Computed values

Bi<sub>2</sub>YbO<sub>4</sub>Br in P4/mmm, no. 123; DFT-r2SCAN; average Bader volume per Yb atom 12.0 Å³; average Bader volume per Bi atom 20.1 Å³; average Bader volume per O atom 13.1 Å³; average Bader volume per Br atom 32.5 Å³
Cs2AcScTe4 in P2/m; DFT-HSE06; theoretical minimum direct band gap 1.91 eV; theoretical band gap with SOC 1.61 eV; theoretical min. direct gap (incl. SOC) 1.61 eV
Pu<sub>2</sub>LaTl<sub>3</sub>Te<sub>6</sub> in C2/m, no. 12; r2SCAN+rVV10; hole mass 6° off the ab-plane normal 0.62 m0; m*<sub>h</sub>,b 0.68 m0; effective mass of holes at 6° to the a-axis 0.82 m0
CuRu<sub>3</sub>Hf<sub>4</sub> in Pmmm, no. 47; DFT-r2SCAN; CIELAB lightness L* 77; colour parameter a* 1; b* value 8; CIE 1976 a,b chroma 8
Pt<sub>3</sub>Zr<sub>2</sub> in Cmcm, no. 63; DFT-r2SCAN; main component V<sub>zz</sub> of the EFG tensor at Zr 3.18 ×10²¹ V/m²; EFG asymmetry (Zr) 0.30; Zr NQCC (absolute value) 13.5 MHz; highest Zr NQR frequency 4.00 MHz
CrMnGeO<sub>6</sub> in P4<sub>2</sub>nm, no. 102; r2SCAN+U; nearest-neighbour bond length d(Ge–O) 1.88 angstrom; nearest-neighbour bond length d(Mn–O) 1.88 angstrom; nearest-neighbour bond length d(Cr–O) 1.89 angstrom
Pt<sub>3</sub>Ca<sub>4</sub> in R-3m, no. 166; DFT-r2SCAN; imaginary part of the interband dielectric function at 0.5 eV 34; imaginary part of the interband dielectric function at 0.75 eV 43; imaginary part of the interband dielectric function at 1 eV 35; imaginary part of the interband dielectric function at 1.25 eV 20; imaginary part of the interband dielectric function at 1.5 eV 14; imaginary part of the interband dielectric function at 2 eV 17
NiPS3 in C2/m; r2SCAN+rVV10; elastic stiffness constant C<sub>44</sub> 8.6 GPa; elastic stiffness constant C<sub>55</sub> 9.3 GPa; elastic stiffness constant C<sub>66</sub> 58.2 GPa; elastic stiffness constant C<sub>15</sub> 1.6 GPa; elastic stiffness constant C<sub>25</sub> -1.5 GPa; elastic stiffness constant C<sub>35</sub> 0.3 GPa
CrV<sub>2</sub>B<sub>2</sub> in P4/mbm, no. 127; DFT-r2SCAN; imaginary part of the interband dielectric function at 3 eV 23; imaginary part of the interband dielectric function at 5 eV 11
Au<sub>8</sub>Ca<sub>3</sub>Sb<sub>3</sub> in C2/m, no. 12; DFT-r2SCAN; nearest-neighbour bond length d(Au–Sb) 2.65 angstrom; minimum Au–Au interatomic distance 2.73 angstrom; nearest-neighbour bond length d(Ca–Au) 3.15 angstrom
Hf<sub>6</sub>GeAs<sub>3</sub>P<sub>2</sub> in C2/m, no. 12; DFT-r2SCAN; average Bader charge of Hf 1.73 e; average Bader charge of Ge -1.69 e; average Bader charge of As -1.60 e; average Bader charge of P -1.95 e
SnNi<sub>2</sub>Sb in P-6m2, no. 187; DFT-r2SCAN; average volume per atom 17 Å³ per atom
EuSrH<sub>2</sub>I<sub>2</sub> in P4mm, no. 99; r2SCAN+rVV10; theoretical minimum direct band gap 0.93 eV; theoretical band gap with SOC 0.61 eV
Zn<sub>2</sub>Co<sub>3</sub>V in Cmmm, no. 65; DFT-r2SCAN; elastic shear modulus 93.1 GPa; modulus of elasticity in tension 235 GPa; Poisson's coefficient ν 0.26; ρ 8.49 g cm⁻³; bulk modulus 165 GPa; universal anisotropic index 0.89
AlWSi in P3<sub>2</sub>12, no. 153; DFT-r2SCAN; elastic stiffness constant C<sub>11</sub> 404 GPa; elastic stiffness constant C<sub>12</sub> 89.3 GPa; elastic stiffness constant C<sub>13</sub> 98.7 GPa; elastic stiffness constant C<sub>33</sub> 481 GPa; elastic stiffness constant C<sub>44</sub> 110 GPa; elastic stiffness constant C<sub>15</sub> -4.8 GPa
Ta2O3(TeO3)2 in P21/c; DFT-r2SCAN; average electron effective mass 2.50 m0